Computed values

| compound | space group | system | method | remark | result |
|---|---|---|---|---|---|
| Al(CH3CH(CH2)CH3)2I adsorbed on Al/Cu-terminated θ-CuAl2(101) | - | - | detailed balance with unit sticking on r2SCAN+rVV10//rev-vdW-DF2 | the same calculation in rev-vdW-DF2 missed its lab check on binding energies; some starts fell apart, so it may be short-lived | log₁₀ of the desorption rate coefficient in s⁻¹ at 200 °C 0.9; log₁₀ of the desorption rate coefficient in s⁻¹ at 300 °C 3.9; log₁₀ of the desorption rate coefficient in s⁻¹ at 400 °C 5.9 |
| AlIr | Pm3̄m | Mg diffusion via vacancies, Al-site substitutional–vacancy pair, vacancy also on the Al site | RPBE on r2SCAN geometries | not checked against measurements; activation energies built on it missed their lab check | 3D migration barrier 2.45 eV; highest saddle-point energy for solute jumps, relative to the most stable solute–vacancy pair 2.45 eV |
| manganese substituting for Sc at the Σ11 (113)[11̄0] symmetric tilt grain boundary in L1₂ Al₃Sc | - | solute concentration per unit boundary area: 1.81 nm⁻² | PBEsol + Landauer transport | the same calculation in r2SCAN missed its lab check on pure metals' clean boundaries; what a magnetic solute adds depends strongly on the functional; may not be converged | RA_doped − RA_clean -0.030 fΩ m²; AR 1.69 fΩ m²; average probability of electron reflection 49.3 %; Landauer conductance per unit area 0.2919 ×10¹⁵ S/m² |
| gas-phase dissociation Cu(OH)(iPr-amd)⁺ → Cu(iPr-amd)⁺ + OH | - | iPr-amd: N,N'-diisopropylacetamidinato | ωB97M-V//ωB97X-D3(BJ) | not checked against measurements | energy change on dissociation at 0 K 2.55 eV |